Calculated properties

According to r2SCAN, a pair of substitutional tantalum (replacing copper) and interstitial boron atoms in Cu (space group Fm3̄m) (108-site cell, d_pair = 2.16 Å, 4 host neighbors in common, CN(B–Cu) = 5) (remark: not checked against measurements; the lone B has another site of nearly the same energy) has an E_bind (> 0 attractive, < 0 repulsive) of 0.219 eV.